DFT results

compound, case, functional, remark, result
c-Si, "substitutional N atom (N_Si), charge +1, atom: N with 4 Si at 2.02 to 2.03 Å, part of the defect", r²SCAN ΔSCF, such values missed their lab check; one k-point can split like atoms by about 0.3 eV, initial-state part of the N 1s shift (relative to N on Si's site at charge -1) 2.53 eV
bare TiN (100) substrate, "N atom (bonded to 2 C and Hf) of intact adsorbed Hf(NMe2)4, adsorption density 0.86 nm⁻²", r²SCAN ΔSCF on r²SCAN+rVV10 geometries, "its lab check passed, but had no case like this", initial-state part of the N 1s shift (relative to the substrate's own line) 0.02 eV
bare Rh(111) slab, "N atom (bonded to 2 C and Hf) of intact adsorbed Hf(NMe2)4, adsorption density 1.01 nm⁻²", r²SCAN ΔSCF on r²SCAN+rVV10 geometries, not checked against measurements, "initial-state part of the N 1s shift (relative to N bonded to 2 C and Hf in gaseous Hf(NMe2)4, after adding the adsorbate-free surface's work function) 1.70 eV"
"bare CoSi2(111), ending in a Si-Co-Si trilayer", "N atom (bonded to 2 C and Zr) of intact adsorbed Zr(NEtMe)4, coverage 0.91 per nm²", r²SCAN ΔSCF on r²SCAN+rVV10 geometries, not checked against measurements, "initial-state part of the N 1s shift (relative to N bonded to 2 C and Zr in gaseous Zr(NEtMe)4, after adding the adsorbate-free surface's work function) 2.15 eV"